Computed values

Formula, Symmetry, Case, Theory, Density of states N(E) averaged over approximately EF ± 0.4 eV [states/eV per atom]
In, Pm-3m, at 1 GPa, DFT-PBE, 0.549